crystal & space group & functional & mean plasma frequency [eV] \\
\hline
TaNb2InC2 & P63/mmc & r2SCAN, from the Fermi surface & 2.27 \\
Ho2Sb3Te & P4mm & r2SCAN+rVV10, from the Fermi surface & 4.20 \\
MnPd2Zn & I4/mmm, No. 139 & r2SCAN, from the Fermi surface & 3.55 \\
Zr3Fe8Cd & R3m, No. 160 & r2SCAN, from the Fermi surface & 2.53 \\
Fe3Pd & Fm-3m, No. 225 & r2SCAN, from the Fermi surface & 6.19 \\
Lu2Ni2Pb & I41/amd & r2SCAN+rVV10, from the Fermi surface & 4.64 \\
LiAu2Al & Fm-3m, No. 225 & r2SCAN, from the Fermi surface & 8.77 \\
HgGa3 & R-3m & r2SCAN+rVV10, from the Fermi surface & 8.22 \\